Calculated properties

| crystal | space group | case | method | remark | result |
|---|---|---|---|---|---|
| Al3NiSc3Ge2 (11-20) surface | P-62m | Al termination above 2 Sc and, on the other side, 2 Al termination above NiGe2 | DFT (r2SCAN) | - | average surface formation energy 1.35 J m-2; mean direction-averaged surface stress (tensile positive) 0.9 N/m |
| SrCuSeF | P4/nmm | Br on Se's site, in the growth that favours it most | r2SCAN with HSE06 band edges | - | formation energy with the Fermi level at midgap 1.70 eV |
| rhombohedral BiAlO3 | R3c | Mg on Al's site, in the growth that favours it most | r2SCAN with HSE06 band edges | - | defect formation energy at the valence band maximum (q = -1) 1.93 eV |
| Sn2SrSe3 (103) surface | Immm | Sn2SrSe3 termination above Sn2SrSe3 | r2SCAN+rVV10 | - | average surface stress (fxx + fyy)/2 (positive in tension) 0.0 N/m |
| Al2CuAgSe4 (103) surface | I-42m | half a plane of Ag termination above Se | DFT (r2SCAN) | - | surface energy γ 0.43 J m-2 |
| NaErO2 | C2/c | Na vacancy, site 4e at 0 0.06 0.25 | r2SCAN with HSE06 band edges | further charges may be stable; 4f levels left out | (0/-) defect level above the top of the valence band 1.06 eV; (0/-) defect level below the bottom of the conduction band 4.81 eV |
| NaCl-type KH | - | K self-interstitial | hybrid DFT (HSE06) | - | (+/0) defect level above the top of the valence band 4.36 eV; (+/0) defect level below the bottom of the conduction band 0.14 eV |
| Cu4La3P4O2 (001) surface | I4/mmm | 2 Cu termination above P | DFT (r2SCAN) | - | WF 4.22 eV |